crystal & space group & system & functional & remark & result \\
\hline
GeHf2 & I4/mcm & +1.5% [001] uniaxial strain & MACE-MPA-0 (machine-learned potential) & - & energy relative to the unstrained cell 2.486 meV/atom; uniaxial stress, positive in tension 2.720 GPa \\
CaS2Sn & P4/mmm & - & PET-OMat-S+D3(BJ) (machine-learned potential) & - & volume 23 Å³ per atom \\
Co2Cu5Ni & C2/m & - & r²SCAN & doubtful: it includes the strain energy of another functional's geometry & energy of formation 0.1 eV per atom \\
BiCsInK & R3m & under 1.5 GPa pressure & r²SCAN & - & theoretical smallest direct gap 0.961 eV \\
BaLaMn2S5 & P4/mmm & at 8 GPa & GGA-PBEsol & - & volume 19 Å³ per atom \\
CuV2O6 & P-1 & +1% uniaxial strain along [001] & HSE & - & volume 13 Å³ per atom \\
TlSnGaF6 & P3 & - & HSE & doubtful: it includes the strain energy of another functional's geometry & energy of formation -2.4 eV per atom \\
Al2CdMn & I4/mmm & constrained to the MnGaAl2 lattice & GGA-PBEsol & - & density of states within about 0.2 eV of the Fermi level 0.279 states/eV per atom; mean Fermi velocity 3.196 10⁵ m/s; spin polarisation near the Fermi level 54.65 %; largest spin moment on one atom 1.230 μB; magnetocrystalline anisotropy (positive for an easy axis) 0.007 meV/atom; magnetocrystalline anisotropy per volume (positive for an easy axis) 0.087 MJ/m³ \\